We ran Boltzmann equation in PET-MAD, on a structure that the potential relaxed and DFT didn't, with Y's mass set to 139 on Y6WO12 in R-3 (temperature: 300, mass of: Y, mass: 139.0) and found that its average lattice thermal conductivity at 300 K from the Boltzmann transport equation (machine-learned potential, mass of one element changed) is 3.89 W/(m K), its largest principal value of the MLIP-BTE lattice thermal conductivity tensor at 300 K after mass substitution on one element is 5.46 W/(m K), its Boltzmann-transport lattice thermal conductivity κ_l along the poorest-conducting direction at 300 K from a machine-learned force field after mass substitution on one element is 3.10 W/(m K), its ratio of κ_ph along the most conductive direction to that along the least conductive at 300 K with one element assigned a different mass (Boltzmann transport, ML force field) is 1.76, its directionally averaged lattice thermal conductivity of the isotopically pure crystal at 300 K from the Boltzmann transport equation using a machine-learned interatomic potential, with a modified mass for one element is 3.89 W/(m K) and its mean relative phonon linewidth at 300 K (BTE, machine-learning potential, one element's mass changed) is 2.60 %. We ran Boltzmann equation in PET-OMat, on a structure that the potential relaxed and DFT didn't, with Mn's mass set to 96 on wolframite-type MnMoO4 (temperature: 300, mass of: Mn, mass: 96.0) (remark: without scattering by spins) and found that its average lattice thermal conductivity at 300 K from the Boltzmann transport equation (machine-learned potential, mass of one element changed) is 3.92 W/(m K), its largest principal value of the MLIP-BTE lattice thermal conductivity tensor at 300 K after mass substitution on one element is 5.95 W/(m K), its Boltzmann-transport lattice thermal conductivity κ_l along the poorest-conducting direction at 300 K from a machine-learned force field after mass substitution on one element is 2.29 W/(m K), its ratio of κ_ph along the most conductive direction to that along the least conductive at 300 K with one element assigned a different mass (Boltzmann transport, ML force field) is 2.60, its directionally averaged lattice thermal conductivity of the isotopically pure crystal at 300 K from the Boltzmann transport equation using a machine-learned interatomic potential, with a modified mass for one element is 3.93 W/(m K) and its a-axis lattice thermal conductivity at 300 K (BTE, machine-learned potential, atomic mass of one element modified) is 3.51 W/(m K). When La3YO6 in Ia-3, cubic (temperature: 300, mass of: Y, mass: 45.0) is calculated with Boltzmann equation in PET-MAD, on a structure that the potential relaxed and DFT didn't, with Y's mass set to 45, the average lattice thermal conductivity at 300 K from the Boltzmann transport equation (machine-learned potential, mass of one element changed) is 5.37 W/(m K), the largest principal value of the MLIP-BTE lattice thermal conductivity tensor at 300 K after mass substitution on one element is 5.37 W/(m K), the Boltzmann-transport lattice thermal conductivity κ_l along the poorest-conducting direction at 300 K from a machine-learned force field after mass substitution on one element is 5.37 W/(m K), the ratio of κ_ph along the most conductive direction to that along the least conductive at 300 K with one element assigned a different mass (Boltzmann transport, ML force field) is 1.00, the directionally averaged lattice thermal conductivity of the isotopically pure crystal at 300 K from the Boltzmann transport equation using a machine-learned interatomic potential, with a modified mass for one element is 5.37 W/(m K) and the mean relative phonon linewidth at 300 K (BTE, machine-learning potential, one element's mass changed) is 2.13 %. We ran Boltzmann equation in PET-MAD, on a structure that the potential relaxed and DFT didn't, with Cd's mass set to 65.4 on Ca4CdO5 in I4/m, tetragonal (temperature: 300, mass of: Cd, mass: 65.4) and found that its average lattice thermal conductivity at 300 K from the Boltzmann transport equation (machine-learned potential, mass of one element changed) is 9.16 W/(m K), its largest principal value of the MLIP-BTE lattice thermal conductivity tensor at 300 K after mass substitution on one element is 9.60 W/(m K), its Boltzmann-transport lattice thermal conductivity κ_l along the poorest-conducting direction at 300 K from a machine-learned force field after mass substitution on one element is 8.94 W/(m K), its ratio of κ_ph along the most conductive direction to that along the least conductive at 300 K with one element assigned a different mass (Boltzmann transport, ML force field) is 1.07, its directionally averaged lattice thermal conductivity of the isotopically pure crystal at 300 K from the Boltzmann transport equation using a machine-learned interatomic potential, with a modified mass for one element is 9.26 W/(m K) and its mean relative phonon linewidth at 300 K (BTE, machine-learning potential, one element's mass changed) is 2.55 %. When Mg2SiO4 in Fd-3m, cubic (temperature: 300, mass of: Mg, mass: 51.0) is calculated with Boltzmann equation in PET-OMat, on a structure that the potential relaxed and DFT didn't, with Mg's mass set to 51, the average lattice thermal conductivity at 300 K from the Boltzmann transport equation (machine-learned potential, mass of one element changed) is 20.74 W/(m K), the largest principal value of the MLIP-BTE lattice thermal conductivity tensor at 300 K after mass substitution on one element is 20.74 W/(m K), the Boltzmann-transport lattice thermal conductivity κ_l along the poorest-conducting direction at 300 K from a machine-learned force field after mass substitution on one element is 20.74 W/(m K), the ratio of κ_ph along the most conductive direction to that along the least conductive at 300 K with one element assigned a different mass (Boltzmann transport, ML force field) is 1.00, the directionally averaged lattice thermal conductivity of the isotopically pure crystal at 300 K from the Boltzmann transport equation using a machine-learned interatomic potential, with a modified mass for one element is 21.57 W/(m K) and the mean relative phonon linewidth at 300 K (BTE, machine-learning potential, one element's mass changed) is 1.17 %. We ran Boltzmann equation in PET-MAD, on a structure that the potential relaxed and DFT didn't, with Zn's mass set to 24.3 on ZnO in Fm-3m, cubic (temperature: 300, mass of: Zn, mass: 24.3) and found that its average lattice thermal conductivity at 300 K from the Boltzmann transport equation (machine-learned potential, mass of one element changed) is 20.25 W/(m K), its largest principal value of the MLIP-BTE lattice thermal conductivity tensor at 300 K after mass substitution on one element is 20.25 W/(m K), its Boltzmann-transport lattice thermal conductivity κ_l along the poorest-conducting direction at 300 K from a machine-learned force field after mass substitution on one element is 20.25 W/(m K), its ratio of κ_ph along the most conductive direction to that along the least conductive at 300 K with one element assigned a different mass (Boltzmann transport, ML force field) is 1.00, its directionally averaged lattice thermal conductivity of the isotopically pure crystal at 300 K from the Boltzmann transport equation using a machine-learned interatomic potential, with a modified mass for one element is 20.71 W/(m K) and its mean relative phonon linewidth at 300 K (BTE, machine-learning potential, one element's mass changed) is 3.50 %. We ran Boltzmann equation in PET-OMat, on a structure that the potential relaxed and DFT didn't, with Zn's mass set to 9 on CsTbZnSe3 in Cmcm, orthorhombic (temperature: 300, mass of: Zn, mass: 9.0) and found that its average lattice thermal conductivity at 300 K from the Boltzmann transport equation (machine-learned potential, mass of one element changed) is 1.01 W/(m K), its largest principal value of the MLIP-BTE lattice thermal conductivity tensor at 300 K after mass substitution on one element is 1.67 W/(m K), its Boltzmann-transport lattice thermal conductivity κ_l along the poorest-conducting direction at 300 K from a machine-learned force field after mass substitution on one element is 0.38 W/(m K), its ratio of κ_ph along the most conductive direction to that along the least conductive at 300 K with one element assigned a different mass (Boltzmann transport, ML force field) is 4.44, its directionally averaged lattice thermal conductivity of the isotopically pure crystal at 300 K from the Boltzmann transport equation using a machine-learned interatomic potential, with a modified mass for one element is 1.02 W/(m K) and its mean relative phonon linewidth at 300 K (BTE, machine-learning potential, one element's mass changed) is 2.98 %. When MgSc2O4 in C2/m (temperature: 300, mass of: Mg, mass: 50.9) is calculated with Boltzmann equation in PET-MAD, on a structure that the potential relaxed and DFT didn't, with Mg's mass set to 50.9, the average lattice thermal conductivity at 300 K from the Boltzmann transport equation (machine-learned potential, mass of one element changed) is 10.89 W/(m K), the largest principal value of the MLIP-BTE lattice thermal conductivity tensor at 300 K after mass substitution on one element is 12.64 W/(m K), the Boltzmann-transport lattice thermal conductivity κ_l along the poorest-conducting direction at 300 K from a machine-learned force field after mass substitution on one element is 8.07 W/(m K), the ratio of κ_ph along the most conductive direction to that along the least conductive at 300 K with one element assigned a different mass (Boltzmann transport, ML force field) is 1.57, the directionally averaged lattice thermal conductivity of the isotopically pure crystal at 300 K from the Boltzmann transport equation using a machine-learned interatomic potential, with a modified mass for one element is 11.01 W/(m K) and the mean relative phonon linewidth at 300 K (BTE, machine-learning potential, one element's mass changed) is 1.87 %. When ZnS in F-43m, cubic (temperature: 300, mass of: Zn, mass: 24.3) is calculated with Boltzmann equation in PET-MAD, on a structure that the potential relaxed and DFT didn't, with Zn's mass set to 24.3, the average lattice thermal conductivity at 300 K from the Boltzmann transport equation (machine-learned potential, mass of one element changed) is 45.99 W/(m K), the largest principal value of the MLIP-BTE lattice thermal conductivity tensor at 300 K after mass substitution on one element is 45.99 W/(m K), the Boltzmann-transport lattice thermal conductivity κ_l along the poorest-conducting direction at 300 K from a machine-learned force field after mass substitution on one element is 45.99 W/(m K), the ratio of κ_ph along the most conductive direction to that along the least conductive at 300 K with one element assigned a different mass (Boltzmann transport, ML force field) is 1.00, the directionally averaged lattice thermal conductivity of the isotopically pure crystal at 300 K from the Boltzmann transport equation using a machine-learned interatomic potential, with a modified mass for one element is 48.81 W/(m K) and the mean relative phonon linewidth at 300 K (BTE, machine-learning potential, one element's mass changed) is 0.70 %. We ran Boltzmann equation in PET-MAD, on a structure that the potential relaxed and DFT didn't, with Al's mass set to 115 on AlSiSe3 in P-31m, trigonal (temperature: 300, grain: 20, mass of: Al, mass: 115.0) and found that its average lattice thermal conductivity at 300 K from the Boltzmann transport equation (machine-learned potential, mass of one element changed) is 3.86 W/(m K), its largest principal value of the MLIP-BTE lattice thermal conductivity tensor at 300 K after mass substitution on one element is 5.14 W/(m K), its Boltzmann-transport lattice thermal conductivity κ_l along the poorest-conducting direction at 300 K from a machine-learned force field after mass substitution on one element is 1.29 W/(m K), its ratio of κ_ph along the most conductive direction to that along the least conductive at 300 K with one element assigned a different mass (Boltzmann transport, ML force field) is 3.99, its directionally averaged lattice thermal conductivity of the isotopically pure crystal at 300 K from the Boltzmann transport equation using a machine-learned interatomic potential, with a modified mass for one element is 3.90 W/(m K) and its mean relative phonon linewidth at 300 K (BTE, machine-learning potential, one element's mass changed) is 1.68 %. When La2Sn2O7 in Fd-3m, cubic (temperature: 300, grain: 20, mass of: La, mass: 175.0) is calculated with Boltzmann equation in PET-MAD, on a structure that the potential relaxed and DFT didn't, with La's mass set to 175, the average lattice thermal conductivity at 300 K from the Boltzmann transport equation (machine-learned potential, mass of one element changed) is 5.56 W/(m K), the largest principal value of the MLIP-BTE lattice thermal conductivity tensor at 300 K after mass substitution on one element is 5.56 W/(m K), the Boltzmann-transport lattice thermal conductivity κ_l along the poorest-conducting direction at 300 K from a machine-learned force field after mass substitution on one element is 5.56 W/(m K), the ratio of κ_ph along the most conductive direction to that along the least conductive at 300 K with one element assigned a different mass (Boltzmann transport, ML force field) is 1.00, the directionally averaged lattice thermal conductivity of the isotopically pure crystal at 300 K from the Boltzmann transport equation using a machine-learned interatomic potential, with a modified mass for one element is 5.58 W/(m K) and the mean relative phonon linewidth at 300 K (BTE, machine-learning potential, one element's mass changed) is 2.01 %. We ran Boltzmann equation in PET-OMat, on a structure that the potential relaxed and DFT didn't, with Nd's mass set to 244 on NdNbO4 in I41/a, tetragonal (temperature: 300, grain: 20, mass of: Nd, mass: 244.0) and found that its average lattice thermal conductivity at 300 K from the Boltzmann transport equation (machine-learned potential, mass of one element changed) is 3.60 W/(m K), its largest principal value of the MLIP-BTE lattice thermal conductivity tensor at 300 K after mass substitution on one element is 3.95 W/(m K), its Boltzmann-transport lattice thermal conductivity κ_l along the poorest-conducting direction at 300 K from a machine-learned force field after mass substitution on one element is 2.91 W/(m K), its ratio of κ_ph along the most conductive direction to that along the least conductive at 300 K with one element assigned a different mass (Boltzmann transport, ML force field) is 1.35, its directionally averaged lattice thermal conductivity of the isotopically pure crystal at 300 K from the Boltzmann transport equation using a machine-learned interatomic potential, with a modified mass for one element is 3.62 W/(m K) and its mean relative phonon linewidth at 300 K (BTE, machine-learning potential, one element's mass changed) is 2.68 %. We ran Boltzmann equation in PET-OMat, on a structure that the potential relaxed and DFT didn't, with Ge's mass set to 58.7 on MgNiGe3O8 in R-3m (temperature: 300, mass of: Ge, mass: 58.7) and found that its average lattice thermal conductivity at 300 K from the Boltzmann transport equation (machine-learned potential, mass of one element changed) is 10.72 W/(m K), its largest principal value of the MLIP-BTE lattice thermal conductivity tensor at 300 K after mass substitution on one element is 13.77 W/(m K), its Boltzmann-transport lattice thermal conductivity κ_l along the poorest-conducting direction at 300 K from a machine-learned force field after mass substitution on one element is 4.62 W/(m K), its ratio of κ_ph along the most conductive direction to that along the least conductive at 300 K with one element assigned a different mass (Boltzmann transport, ML force field) is 2.98, its directionally averaged lattice thermal conductivity of the isotopically pure crystal at 300 K from the Boltzmann transport equation using a machine-learned interatomic potential, with a modified mass for one element is 10.92 W/(m K) and its mean relative phonon linewidth at 300 K (BTE, machine-learning potential, one element's mass changed) is 2.07 %. When ScAlO3 in P21/m (temperature: 300, mass of: Sc, mass: 96.0) is calculated with Boltzmann equation in PET-MAD, on a structure that the potential relaxed and DFT didn't, with Sc's mass set to 96, the average lattice thermal conductivity at 300 K from the Boltzmann transport equation (machine-learned potential, mass of one element changed) is 21.76 W/(m K), the largest principal value of the MLIP-BTE lattice thermal conductivity tensor at 300 K after mass substitution on one element is 31.18 W/(m K), the Boltzmann-transport lattice thermal conductivity κ_l along the poorest-conducting direction at 300 K from a machine-learned force field after mass substitution on one element is 16.30 W/(m K), the ratio of κ_ph along the most conductive direction to that along the least conductive at 300 K with one element assigned a different mass (Boltzmann transport, ML force field) is 1.91, the directionally averaged lattice thermal conductivity of the isotopically pure crystal at 300 K from the Boltzmann transport equation using a machine-learned interatomic potential, with a modified mass for one element is 21.77 W/(m K) and the mean relative phonon linewidth at 300 K (BTE, machine-learning potential, one element's mass changed) is 1.30 %.